1. A15 Nb3Rh, after r2SCAN structural relaxation: PBEsol + Boltzmann transport with a constant mean free path (remark: the same calculation in r2SCAN missed its lab check) ordinary Hall coefficient for ω_cτ ≪ 1 at 295 K (R_H < 0 for electrons) -0.263 ×10⁻¹⁰ m³/C
2. D024 HfPd3, after r2SCAN structural relaxation: r2SCAN + Boltzmann transport with a constant mean free path (remark: this method missed its lab check; a component's sign depends on the scattering that is assumed; the bands' parts of the mean Hall coefficient nearly cancel, so unequal scattering could change even its sign) low-field Hall coefficient R_0 for H ∥ a at T = 295 K -2.72 ×10⁻¹⁰ m³/C, ordinary weak-field Hall coefficient at 295 K with the field along the c axis (negative for electron-like carriers) 16.3 ×10⁻¹⁰ m³/C, orientationally averaged weak-field ordinary Hall coefficient at 295 K 3.62 ×10⁻¹⁰ m³/C
3. LiAu3Sn4 (#186), after r2SCAN structural relaxation: PBEsol + Boltzmann transport with a constant mean free path (remark: the same calculation in r2SCAN missed its lab check; so anisotropic that a polycrystal's value can lie far from the mean) low-field Hall coefficient R_0 for H ∥ a at T = 295 K 0.604 ×10⁻¹⁰ m³/C, ordinary weak-field Hall coefficient at 295 K with the field along the c axis (negative for electron-like carriers) 5.42 ×10⁻¹⁰ m³/C, orientationally averaged weak-field ordinary Hall coefficient at 295 K 2.21 ×10⁻¹⁰ m³/C
4. D023 Al3Zr (I4/mmm), r2SCAN structure: r2SCAN with spin–orbit coupling + Boltzmann transport with a constant relaxation time (remark: the same calculation in r2SCAN missed its lab check on Hall coefficients for a constant mean free path; a component's sign depends on the scattering that is assumed) low-field Hall coefficient R_0 for H ∥ a at T = 295 K -5.08 ×10⁻¹⁰ m³/C, ordinary weak-field Hall coefficient at 295 K with the field along the c axis (negative for electron-like carriers) -0.942 ×10⁻¹⁰ m³/C, orientationally averaged weak-field ordinary Hall coefficient at 295 K -3.70 ×10⁻¹⁰ m³/C